As2Se3 (space group P-3m1), biaxial ε∥ = +0.8%, (0001) plane
functional: r2SCAN+D3(BJ)
lowest optical phonon at the zone centre (negative if imaginary): 22.77 cm⁻¹